DFT results

AgInSn in P3m1, trigonal, (11-20) surface plane, 3.5 Å film
functional: PBEsol
density of states within about 0.2 eV of the Fermi level: 0.820 states/eV per atom

ZrTiCu2 in P4/mmm, (110) surface, 8.9 Å film
functional: PBEsol
density of states within about 0.2 eV of the Fermi level: 1.200 states/eV per atom
largest spin moment on one atom: 0.051 μB